Computed values

With PET-MAD-S 1.6 (machine-learned potential), we obtain for In2Sb2Se3Te3 (Imm2) (-2% uniaxial strain along [001]) an energy relative to the unstrained structure of 1.327 meV atom⁻¹ and a uniaxial stress (+ tensile, − compressive) of -0.734 GPa.